{"compound": "orthorhombic zirconium phosphate tungstate", "system": "H at an interstitial site (H_{i})", "method": "DD-RSH-CAM", "charge-state transition level (+1/-1) referenced to the VBM [eV]": 5.81, "charge-state transition level (+1/-1) under the CBM [eV]": 1.77}
{"compound": "gold sesquioxide", "space_group": "Fdd2", "system": "Cl substitutional on O (Cl_{O}), 8a site at (0, 0, 0.06)", "method": "r²SCAN with HSE06 band edges", "charge-state transition level (+1/0) referenced to the VBM [eV]": 1.67, "charge-state transition level (+1/0) under the CBM [eV]": 0.84}
{"compound": "monoclinic zirconium(IV) oxide", "system": "Cl–O complex (Cl_{O}–O_{i})", "method": "r2SCAN", "charge-state transition level (+1/-1) referenced to the VBM [eV]": 1.34, "charge-state transition level (-1/-2) referenced to the VBM [eV]": 4.28}
{"compound": "BaAsSe3", "space_group": "P21/c", "system": "P substitutional on Se (P_{Se}), site multiplicity 4, Wyckoff letter e, coordinates 0.36 0.5 0.27", "method": "HSE06", "charge-state transition level (+1/0) referenced to the VBM [eV]": 0.44, "charge-state transition level (+1/0) under the CBM [eV]": 1.98, "charge-state transition level (0/-1) referenced to the VBM [eV]": 1.19, "charge-state transition level (0/-1) under the CBM [eV]": 1.23}